| Formula | Symmetry | Case | Method | Remark | E_f [eV/atom] |
|---|---|---|---|---|---|
| CsRb₃Pt₂Sb₄ | Amm2, No. 38 | - | PBEsol | - | -0.4 |
| HfNbSi | Ima2, No. 46 | - | PET-MAD-S 1.6 (machine-learned potential) | - | -0.7 |
| Li₄ReWS₆ | R32, No. 155 | (2+2) SL | PBEsol | - | -0.8 |
| Sc₄BC | P-4m2, No. 115 | (2+2) SL | PET-MAD-S 1.6 (machine-learned potential) | - | -0.4 |
| MgHfZr | P2₁/m, No. 11 | (2+2) SL | PET-MAD-S 1.6 (machine-learned potential) | - | 0.1 |
| SrMgSb | I4/mmm, No. 139 | - | r2SCAN | - | -0.9 |
| HgZnS₂ | Cm, No. 8 | - | PET-MAD-S 1.6 (machine-learned potential) | - | -0.6 |
| Ta₂WMn | P4/mmm, No. 123 | - | r2SCAN | - | -0.1 |
| AlSiSb | P3m1, No. 156 | - | PET-MAD-S 1.6 (machine-learned potential) | - | 0.0 |
| BaNiSn | C2/m, No. 12 | - | SevenNet-0 (machine-learned potential) | - | -0.5 |
| Sr₂FeCuO₄ | C2/m, No. 12 | (2+2) SL | PBEsol | not the ground state | -1.9 |
| Nb2V2PdIn | Cmm2 | 2 + 2 superlattice | vdW-DF-cx | doubtful: it includes the strain energy of another functional's geometry | -0.1 |
| CdZn2BiSb | P3m1 | 3 + 3 superlattice | r2SCAN | - | 0.0 |
| Cs3Ag2I | P4/mmm | - | MACE-MPA-0 (machine-learned potential) | - | -0.5 |
| ZnHgAs₂P₂ | P222₁, No. 17 | (2+2) SL | PET-OMAD-S (machine-learned potential) | - | 0.0 |
| CuPtAl₃ | P2/c, No. 13 | (2+2) SL | MACE-MPA-0 (machine-learned potential) | - | -0.6 |